First-principles data

formula; theory; internuclear distance R(H-S) of the ruptured bond in the reaction product [Å]; MBO(H···S) for the cleaved bond in the product; new Os–S bond length in the product [Å]; MBO of the newly formed Os–S bond in the product; new H–O bond length in the product [Å]; MBO of the newly formed H–O bond in the product
gas-phase addition pathway from OsO4 + H2S to OsO3(OH)(SH); ωB97X-D3(BJ); 2.58; 0.00; 2.32; 1.07; 0.97; 0.95